Within DFT (PBEsol), Ba$_2$VS$_2$Se$_2$ [I4/mmm] (same cell size and shape as Ba$_2$TaS$_2$Se$_2$) is found to have a total magnetic moment per atom of 0.1 μB per atom.

Sr$_2$Mn$_2$OTe$_2$F$_2$ [I4/mmm] was studied in hybrid DFT (HSE06), where its total magnetic moment per atom equals 0.0 μB per atom.

intermetallic Co$_4$PtNi [P6/mmm] (at 6 GPa) was studied in BLYP, where its total magnetic moment per atom equals 1.3 μB per atom.

corundum V$_2$O$_3$ (biaxial ε$_∥$ = -1%, (10-10) plane) was studied in DFT (r2SCAN), where its total magnetic moment per atom equals 0.8 μB per atom.

the calcium hafnium vanadium nitride Ca$_2$HfVN$_4$ [P2/m] (same cell size and shape as Ca$_2$HfTaN$_4$) was studied in hybrid DFT (HSE06), where its total magnetic moment per atom equals 0.1 μB per atom.

intermetallic CoNi$_8$ [I4/mmm] was studied in DFT (r2SCAN), where its total magnetic moment per atom equals 0.9 μB per atom.

Experiment gives ScCo2Sn (Fm-3m) at ambient pressure a saturation moment per atom of 0.255 μB (at 4.2 or 5 K). Within optB88-vdW+SOC, Heusler ScCo$_2$Sn (at 15 GPa) is found to have a total magnetic moment per atom of 0.3 μB per atom.

PdPtNi2 [P4/mmm] was studied in DFT (LDA), where its total magnetic moment per atom equals 0.4 μB per atom.